{"formula": "Mn3InC", "sg": "Pm-3m", "xc": "DFT (PBEsol)", "computed band gap [eV]": 0.00}
{"formula": "ordered SnBi2Te0.5Se0.5", "sg": "R3m", "xc": "r2SCAN+rVV10", "density ρ [g/cc]": 8.13, "E_coh [eV atom⁻¹]": 2.94, "N(E_F) [per eV per atom]": 0.029}
{"formula": "Tl(BF4)F2", "sg": "P2_1/c", "xc": "hybrid DFT (HSE06)", "computed smallest direct band-gap energy E_g,dir [eV]": 3.89}
{"formula": "Zn2TaN3 (100) surface", "sg": "Cmc2_1", "xc": "r2SCAN+rVV10", "ionization energy (IE) calculated with a semilocal XC functional [eV]": 5.86, "electron affinity E_ea calculated with a semilocal XC functional [eV]": 3.15}
{"formula": "stannite Cu2CdSnTe4", "experimental value": "density 6.127 g/cm³ (stannite, 300 K, X-ray)", "xc": "HSE06+D3", "computed smallest direct band-gap energy E_g,dir [eV]": 0.89, "density ρ [g/cc]": 6.25, "energy above the convex hull of competing phases [meV atom⁻¹]": -1}
{"formula": "Si: the Si(001) surface with 1 Cl and 2 H added, structure ca25c1", "xc": "Our DFT code (PBEsol)", "ΔE vs. initial structure [eV]": -1.11}
{"formula": "Ba2ZnCl6", "sg": "Pc", "xc": "r2SCAN+rVV10", "density ρ [g/cc]": 3.80, "energy above the convex hull of competing phases [meV atom⁻¹]": 22, "E_coh [eV atom⁻¹]": 4.03}
{"formula": "BAs with 10^18.95 beryllium dopant atoms per cubic centimetre, synthesized at 900 °C with the anion share set to 1", "xc": "VASP (PBEsol with hybrid band edges)", "log10 hole carrier concentration (cm-3)": 18.95, "μ − μ_sat [eV]": -0.128}